Crystal	Symmetry	System	Theory	Result
ScTaCo6	Fm-3m	double counting: fixed, bands: pbesol, kelvin: 600	PBEsol+DMFT at 600 K with a fixed double counting	magnetic-ion PDOS normalized to the total DOS at the poorer DMFT gap edge (0 when the gap is absent or determined by a wide band) 0.00 %
WFe4B2P	I4/mcm	(102) surface	r²SCAN	specific surface energy 2.08 J m-2
Co₆Ir₂B	P4₂/m	-	r²SCAN	maximum local magnetic moment 2.10 μ_B; μ0M 1.44 T; magnitude of the spin polarization at the Fermi level 60 %; ferromagnetic stabilization energy relative to the lowest competing magnetic order 70 meV per magnetic atom
tetragonal Fe₂B	-	(332) surface	r²SCAN	specific surface energy 2.83 J m-2